DFT results

Within harmonic transition-state theory on RPBE//rev-vdW-DF2, the surface step Ni(CH2CHCH2)(ads) → Ni(ads) + CH2CHCH2(ads) on NiAl(110) with mixed Al/Ni termination is found to have a log10 k_fwd (s⁻¹) at 200 °C of -4.4, a log10 k_fwd (s⁻¹) at 300 °C of -1.6, a log10 k_fwd (s⁻¹) at 400 °C of 0.3 and a log10 of the reverse rate coefficient in s⁻¹ per surface site at 300 °C, for unit coverages of the reacting species of 8.5.

Within harmonic transition-state theory on rev-vdW-DF2, the loss of one F atom from adsorbed SiF4 to the Mo(321) surface, leaving SiF3* and F*, at a silicon precoverage of 16.2 atoms per nm² (surface cell area 1.11 nm²) (remark: this method missed its lab check on clean surfaces' barriers) is found to have a log10 k_fwd (s⁻¹) at 200 °C of 0.0, a log10 k_fwd (s⁻¹) at 300 °C of 2.0, a log10 k_fwd (s⁻¹) at 400 °C of 3.5 and a base-10 logarithm of the reactive sticking coefficient at 300 °C of -10.9.

Within harmonic transition-state theory on r²SCAN+rVV10//rev-vdW-DF2, the reaction Cu(iPr-amd)* + H* → Cu* + HiPr-amd* on Cu(111) (HiPr-amd: N,N'-diisopropylacetamidine, iPr-amd: N,N'-diisopropylacetamidinate) (remark: the same calculation in rev-vdW-DF2 missed its lab check on barriers; the saddle is only one stage's, and another may be higher; DFT didn't follow the whole path) is found to have a base-10 logarithm of the per-site forward rate constant in s⁻¹ at 200 °C and unit coverages of 4.1, a base-10 logarithm of the per-site forward rate constant in s⁻¹ at 300 °C and unit coverages of 5.6, a base-10 logarithm of the per-site forward rate constant in s⁻¹ at 400 °C and unit coverages of 6.8 and a log10 of the reverse rate coefficient in s⁻¹ per surface site at 300 °C, for unit coverages of the reacting species of 8.3.

Al(CH3)3Cl* → Al(CH3)3* + Cl* on the Al-terminated Al3Ta(110) surface was studied in harmonic transition-state theory on optB88-vdW//rev-vdW-DF2 (remark: the same calculation in rev-vdW-DF2 missed its lab check on barriers; only an estimate, as no saddle converged), where its log10 k_fwd (s⁻¹) at 200 °C equals 9.7, its log10 k_fwd (s⁻¹) at 300 °C equals 10.3, its log10 k_fwd (s⁻¹) at 400 °C equals 10.8 and its log10 of the reverse rate coefficient in s⁻¹ per surface site at 300 °C, for unit coverages of the reacting species equals 9.6.

SiH3Cl(ads) → SiH2Cl(ads) + H(ads) on Si-terminated tetragonal MoSi2(112) was studied in harmonic transition-state theory on RPBE//rev-vdW-DF2 (remark: the reactant is unbound in this method, so this means little), where its log10 k_fwd (s⁻¹) at 200 °C equals 8.5, its log10 k_fwd (s⁻¹) at 300 °C equals 8.9 and its log10 k_fwd (s⁻¹) at 400 °C equals 9.3.

Within harmonic transition-state theory on optB88-vdW//rev-vdW-DF2, the reaction Ir(acac)(CO)2* → Ir(CH3C(O)CC(CH3)O)(CO)2* + H* on Ir(111) precovered with 5.6 CO per nm² (1.61 nm² cell, acac: acetylacetonate) (remark: the same calculation in rev-vdW-DF2 missed its lab check on clean surfaces' barriers) is found to have a log10 k_fwd (s⁻¹) at 200 °C of 0.0, a log10 k_fwd (s⁻¹) at 300 °C of 2.2, a log10 k_fwd (s⁻¹) at 400 °C of 3.7, a log10 of the reverse rate coefficient in s⁻¹ per surface site at 300 °C, for unit coverages of the reacting species of -1.8 and a log10(reaction probability per collision from the gas) at 300 °C, site blocking by the layer ignored of 0.0.

the reaction SiCl2F* → SiCl2* + F* on Si-terminated Mo5Si3(110) was studied in harmonic transition-state theory on rev-vdW-DF2 (remark: this method missed its lab check on barriers), where its log10 k_fwd (s⁻¹) at 200 °C equals 6.8, its log10 k_fwd (s⁻¹) at 300 °C equals 7.9, its log10 k_fwd (s⁻¹) at 400 °C equals 8.6 and its log10 of the reverse rate coefficient in s⁻¹ per surface site at 300 °C, for unit coverages of the reacting species equals 7.4.

Within harmonic transition-state theory on r²SCAN+rVV10//rev-vdW-DF2, the reaction Al(N(CH3)2)2Cl* → Al(N(CH3)2)Cl* + N(CH3)2* on Al-terminated γ-TiAl(110) (remark: the same calculation in rev-vdW-DF2 missed its lab check on barriers; the slab's lower magnetic state isn't used) is found to have a log10 k_fwd (s⁻¹) at 200 °C of 4.0, a log10 k_fwd (s⁻¹) at 300 °C of 5.7, a log10 k_fwd (s⁻¹) at 400 °C of 6.8, a log10 of the reverse rate coefficient in s⁻¹ per surface site at 300 °C, for unit coverages of the reacting species of 6.2 and a base-10 logarithm of the reactive sticking coefficient at 300 °C of 0.0.

CH4* -> CH3* + H* on RhSi(011) with the MnP structure, Si-terminated, in the b < a < c setting was studied in harmonic transition-state theory on rev-vdW-DF2 (remark: this method missed its lab check on barriers), where its log10 k_fwd (s⁻¹) at 200 °C equals -0.5, its log10 k_fwd (s⁻¹) at 300 °C equals 1.3, its log10 k_fwd (s⁻¹) at 400 °C equals 2.7, its log10 of the reverse rate coefficient in s⁻¹ per surface site at 300 °C, for unit coverages of the reacting species equals 0.4 and its base-10 logarithm of the reactive sticking coefficient at 300 °C equals -10.1.

the formation of Ti(N(CH3)2)2Cl* and AlH2Cl* from Ti(N(CH3)2)2Cl2* and AlH2* on the Al termination of Al3Ti(110) was studied in harmonic transition-state theory on optB88-vdW//rev-vdW-DF2 (remark: the same calculation in rev-vdW-DF2 missed its lab check on barriers), where its base-10 logarithm of the per-site forward rate constant in s⁻¹ at 200 °C and unit coverages equals 7.5, its base-10 logarithm of the per-site forward rate constant in s⁻¹ at 300 °C and unit coverages equals 8.5, its base-10 logarithm of the per-site forward rate constant in s⁻¹ at 400 °C and unit coverages equals 9.2 and its log10 of the reverse rate coefficient in s⁻¹ per surface site at 300 °C, for unit coverages of the reacting species equals 5.7.

the decomposition of surface-bound CH2NH2 to surface-bound CH2 and NH2 on silicon-terminated TaSi2(10-12) was studied in harmonic transition-state theory on optB88-vdW//rev-vdW-DF2 (remark: the same calculation in rev-vdW-DF2 missed its lab check on barriers), where its log10 k_fwd (s⁻¹) at 200 °C equals 0.9, its log10 k_fwd (s⁻¹) at 300 °C equals 3.2 and its log10 k_fwd (s⁻¹) at 400 °C equals 4.8.

Within harmonic transition-state theory on RPBE//rev-vdW-DF2, the reaction NO* → N* + O* on Ni/Si-terminated NiSi(111) is found to have a log10 k_fwd (s⁻¹) at 200 °C of 11.6, a log10 k_fwd (s⁻¹) at 300 °C of 11.9, a log10 k_fwd (s⁻¹) at 400 °C of 12.1 and a log10 of the reverse rate coefficient in s⁻¹ per surface site at 300 °C, for unit coverages of the reacting species of -10.7.

Within harmonic transition-state theory on rev-vdW-DF2, the surface reaction SiBr2Cl2(ads) → SiBr2Cl(ads) + Cl(ads) on C49-TiSi2(021) with Si termination (lattice parameters a < c < b) (remark: this method missed its lab check on barriers) is found to have a log10 k_fwd (s⁻¹) at 200 °C of 7.3, a log10 k_fwd (s⁻¹) at 300 °C of 8.2, a log10 k_fwd (s⁻¹) at 400 °C of 8.9, a log10 of the reverse rate coefficient in s⁻¹ per surface site at 300 °C, for unit coverages of the reacting species of -2.7 and a base-10 logarithm of the reactive sticking coefficient at 300 °C of -5.6.

the reaction CH2CHCH2* → CH2CCH2* + H* on Si-terminated NiSi2(111) was studied in harmonic transition-state theory on RPBE//rev-vdW-DF2, where its log10 k_fwd (s⁻¹) at 200 °C equals 0.0, its log10 k_fwd (s⁻¹) at 300 °C equals 2.4, its log10 k_fwd (s⁻¹) at 400 °C equals 4.1 and its log10 of the reverse rate coefficient in s⁻¹ per surface site at 300 °C, for unit coverages of the reacting species equals 3.6.

MoO2(NH2)Br2* + H* → MoO2(NH2)Br* + HBr* on the Mo/N-terminated β-Mo2N(001) surface was studied in harmonic transition-state theory on r²SCAN+rVV10//rev-vdW-DF2 (remark: the same calculation in rev-vdW-DF2 missed its lab check on barriers; a much lower path may exist; only an estimate, as no saddle converged), where its base-10 logarithm of the per-site forward rate constant in s⁻¹ at 200 °C and unit coverages equals -9.2, its base-10 logarithm of the per-site forward rate constant in s⁻¹ at 300 °C and unit coverages equals -5.6, its base-10 logarithm of the per-site forward rate constant in s⁻¹ at 400 °C and unit coverages equals -3.1 and its log10 of the reverse rate coefficient in s⁻¹ per surface site at 300 °C, for unit coverages of the reacting species equals 3.1.

Within harmonic transition-state theory on rev-vdW-DF2, the reaction CH2CHCH2* → CH2CHCH* + H* on Al/Co-terminated CoAl(110) (remark: this method missed its lab check on barriers) is found to have a log10 k_fwd (s⁻¹) at 200 °C of 8.2, a log10 k_fwd (s⁻¹) at 300 °C of 9.0, a log10 k_fwd (s⁻¹) at 400 °C of 9.6 and a log10 of the reverse rate coefficient in s⁻¹ per surface site at 300 °C, for unit coverages of the reacting species of 7.1.